DFT results

reduced-density amorphous InGaZnO4 (ρ = 4.75 g cm⁻³), H atom (of a hydroxyl; nearest O at 0.969 and 2.69 Å; its O has Ga at 1.96 Å (which has 4 O), In at 2.23 Å (5 O), Zn at 2.25 Å (4 O)) at interstitial H (charge -1; as a hydroxyl; nearest metals Ga at 2.4 Å, Zn at 2.6 Å, In at 2.6 Å, Ga at 3.0 Å and Ga at 3.1 Å); LAK on r2SCAN geometries (remark: such values missed their lab check, which had only other elements; a learned potential made the glass; metals trap two of the electrons, and in HSE06 such forms are almost never as stable as charge +1; includes a lasting rearrangement of the glass); ²H C_Q: 0.293 MHz; quadrupole asymmetry parameter η: 0.07